{"compound": "KYI4", "space_group": "C2/m, #12", "method": "r2SCAN+rVV10", "mean atomic volume [Å^3/atom]": 43.6}